Ba$_2$SrSn$_2$As$_4$ in C2/m by r2SCAN+rVV10 => g(E$_F$) 0.12 per eV per atom
SrAg$_3$Bi$_2$ in C2/m by r2SCAN+rVV10 => g(E$_F$) 0.26 per eV per atom
Ca$_2$Ir$_3$PdGa$_4$ in P$\bar{4}$m2 by r2SCAN => g(E$_F$) 0.35 per eV per atom
Pt$_6$AlGe in I$\bar{4}$2m by r2SCAN => g(E$_F$) 0.52 per eV per atom
YZr2Ga4 in I4/mmm by r2SCAN => g(E$_F$) 0.72 per eV per atom
YbNi$_5$Si$_3$ in Pnma by r2SCAN => g(E$_F$) 0.80 per eV per atom
Y$_2$Ir$_3$Ge in P6$_3$/mmc by r2SCAN => g(E$_F$) 0.60 per eV per atom
ScRuIrGa in Pmmm by r2SCAN => g(E$_F$) 0.38 per eV per atom
Sr2Zn15Ga2 in R-3m by r2SCAN => g(E$_F$) 0.18 per eV per atom
Sr$_2$Pd$_4$Al$_3$ in Cmce by r2SCAN => g(E$_F$) 0.42 per eV per atom
ordered Hf$_{1.5}$Ti$_{1.5}$In in Pmmm by r2SCAN => g(E$_F$) 0.70 per eV per atom
Ca$_3$Ag$_2$Zn in P4/mmm by r2SCAN => g(E$_F$) 0.79 per eV per atom